DFT results

harmonic transition-state theory on r²SCAN+rVV10//rev-vdW-DF2 predicts that N₂H₄* → 2 NH₂* on N(CH₃)₂-precovered Mo(321) (3.6 N(CH₃)₂/nm²) (1.11 nm² cell) (remark: the same calculation in rev-vdW-DF2 missed its lab check on clean surfaces' barriers; any barrier to entering the layer is left out) has a log10 of the unblocked reaction probability per gas-surface encounter at 300 °C (no blocking by the layer) of 0.0. harmonic transition-state theory on r²SCAN+rVV10//rev-vdW-DF2 gives the reaction Ir(C2H4)2(acac)* → Ir(C2H4)(acac)* + C2H4* on Ir(211) precovered with 7.7 NH per nm² (1.82 nm² cell, acac: acetylacetonate) (remark: the same calculation in rev-vdW-DF2 missed its lab check on clean surfaces' barriers; the barrier may be far too high, as the path may not begin at the reactant's lowest pose; any barrier to entering the layer is left out; may be too fast, as any rise to the separated fragments isn't counted) a log10 of the unblocked reaction probability per gas-surface encounter at 300 °C (no blocking by the layer) of 0.0. harmonic transition-state theory on RPBE//rev-vdW-DF2 gives the reaction Ru(C2H5)Cp(CO)2* → Ru(C2H5)Cp(CO)* + CO* on Ru(0001) precovered with 10.1 O per nm² (1.59 nm² cell) (remark: any barrier to entering the layer is left out; may be too fast, as any rise to the separated fragments isn't counted) a log10 of the unblocked reaction probability per gas-surface encounter at 300 °C (no blocking by the layer) of -23.2. harmonic transition-state theory on RPBE//rev-vdW-DF2 gives the reaction Ru(C6H6)(chd)* → Ru(cyclo[CH2CHCHCHCHCH])(C6H6)* + H* on Al-terminated RuAl(100) precovered with 1.2 chd per nm² (1.61 nm² cell, chd: 1,3-cyclohexadiene) (remark: may be too fast, as any rise to the separated fragments isn't counted) a log10 of the unblocked reaction probability per gas-surface encounter at 300 °C (no blocking by the layer) of -20.8. harmonic transition-state theory on RPBE//rev-vdW-DF2 predicts that acac ligand detachment from Rh(acac)3* to give Rh(acac)2* + acac* on Rh(111) with Al preadsorbed at 11.4 × 10¹⁴ atoms/cm² (1.57 nm² cell, acac: acetylacetonate) (remark: the layer has a lower arrangement that the search missed; the barrier may be far too high, as the path may not begin at the reactant's lowest pose; the search may have missed a lower arrangement of the layer; the path may rise further; only an estimate, as no saddle converged; may be too fast, as any rise to the separated fragments isn't counted; further bonds break past the saddle) has a log10 of the fraction of gas-phase collisions with the surface that lead to reaction at 300 °C of -13.2. harmonic transition-state theory on RPBE//rev-vdW-DF2 predicts that ligand elimination from Al(CH₃CH(CH₂)CH₃)3* to Al(CH₃CH(CH₂)CH₃)2* + CH₃CH(CH₂)CH₃* on the CO-covered (7.3 per nm²) Al/Ni-terminated (110) face of NiAl (1.64 nm² cell) (remark: the barrier may be far too high, as the top wasn't joined to the reactant; any barrier to entering the layer is left out; no saddle, as the path falls straight to the products; may be too fast, as any rise to the separated fragments isn't counted) has a log10 of the unblocked reaction probability per gas-surface encounter at 300 °C (no blocking by the layer) of -31.7. harmonic transition-state theory on r²SCAN+rVV10//rev-vdW-DF2 predicts that the reaction IrCl(CO)3* → Ir(CO)3* + Cl* on Si-terminated IrSi(011) (axes b < a < c) precovered with 7.6 CH3 per nm² (1.57 nm² cell) (remark: the same calculation in rev-vdW-DF2 missed its lab check on clean surfaces' barriers; the saddle has no imaginary mode on a rigid slab; the surface itself rearranges; the layer rearranges into a higher form than its reference, and a lower one may exist; may be too fast, as any rise to the separated fragments isn't counted) has a log10 of the unblocked reaction probability per gas-surface encounter at 300 °C (no blocking by the layer) of -9.3. harmonic transition-state theory on r²SCAN+rVV10//rev-vdW-DF2 predicts that the reaction SiH3Cl* → SiH3* + Cl* on Si-terminated tetragonal MoSi2(112) precovered with 5.6 I per nm² (1.24 nm² cell) (remark: the same calculation in rev-vdW-DF2 missed its lab check on clean surfaces' barriers; the barrier may be too high, as the path starts above the reactants' lowest state; the surface itself rearranges; the layer rearranges into a higher form than its reference, and a lower one may exist; the search may have missed a lower arrangement of the layer) has a log10 of the unblocked reaction probability per gas-surface encounter at 300 °C (no blocking by the layer) of -15.7.